Simulation summary

HSE06@PBE gives Al$_5$GaSb$_6$ in P3m1 a calculated band gap E$_g$ of 1.15 eV.

HSE06@PBE predicts that BN in Fmm2 (-2% uniaxial strain parallel to [010]) has a calculated band gap E$_g$ of 4.47 eV. Experiment gives unstrained BN (phase not stated) a band gap of 6.0 eV (indirect).

hybrid DFT (HSE06) gives ZnCaO$_2$ in Cmmm a calculated band gap E$_g$ of 3.27 eV.

PBE+U gives manganese tungsten oxide in P2/c (spin-paired calculation) a calculated band gap E$_g$ of 0.00 eV.